tetragonal W5Al (space group P4/mmm) by HSE06 → density of states within about 0.2 eV of the Fermi level 0.639 states/eV per atom